Al1 Ba2 Ge1 P1 [P21/m] / r2SCAN+rVV10 / calculated E_g 0.34 eV
Dy2 Hf2 Mo7 O28 [C2/c] / r2SCAN shifted to the HSE06 gap (remark: 4f levels left out) / absorption threshold for vertical transitions at α = 1 μm⁻¹ 5.11 eV / calculated absorption onset relative to the band gap 0.44 eV / absorption threshold for vertical transitions at α = 10 μm⁻¹ 5.41 eV / absorption coefficient at 589 nm from direct transitions 0.00 per μm / ideal solar cell efficiency for a 0.5 μm thick absorber with direct absorption only 0.0 %
Cs3 Er2 Np1 S6 [C2/m] / r2SCAN+rVV10 / V/N 28.8 Å3/atom
Sb5 Sc6 Sn1 [C2/m] / r2SCAN+rVV10 / orbital-resolved DOS at E_F for Sc 3d (eV⁻¹ per Sc atom) 0.21 / orbital-resolved DOS at E_F for Sn 5s (eV⁻¹ per Sn atom) 0.002 / orbital-resolved DOS at E_F for Sn 5p (eV⁻¹ per Sn atom) 0.49 / orbital-resolved DOS at E_F for Sb 5s (eV⁻¹ per Sb atom) 0.002 / orbital-resolved DOS at E_F for Sb 5p (eV⁻¹ per Sb atom) 0.16